amorphous SiO$_2$ with 4.1×10¹⁴ OH/cm², reaction OH* + PhSH → SPh* + H2O (PhSH = benzenethiol), in-plane cell area 1.45 nm², pressure of the gas 10 Pa | transition-state theory on ωB97M-V//r2SCAN+rVV10 (remark: r2SCAN+rVV10 missed its lab check on sticking probabilities; one patch of a glass that a learned potential made; the slab has a lower form) | log₁₀ of the net reaction rate per surface site (s⁻¹) at 150 °C, side reactions ignored -14.7 | log₁₀ of the net reaction rate per surface site (s⁻¹) at 250 °C, side reactions ignored -12.3 | log₁₀ of the net reaction rate per surface site (s⁻¹) at 350 °C, side reactions ignored -10.7 | log₁₀ of the net reaction rate per surface site (s⁻¹) at 450 °C, side reactions ignored -9.5